First-principles data

formula; symmetry; theory; atomic volume [Å³ per atom]
tetragonal GeBi2Se2Te2; I-4m2; r2SCAN; 31.1